- amorphous SiO2 with 2.1 OSiMe3 and 2.1 OH per nm², C atom (in C5H8O2; bonded to 2 C and O) of reacted acetylacetone (enol) (turned into C6H11O2 (with CH3 from the slab, on Si)), coverage 0.69 per nm²: r2SCAN+rVV10 (remark: one small patch, and a learned potential made the glass; the surface is metastable, as it has a lower form; other products may be lower) shortest bond length C-C 1.34 Å, longest bond length C-C 1.49 Å, bond length C-O 1.36 Å, height above the adsorbate-free surface's top heavy atom 2.0 Å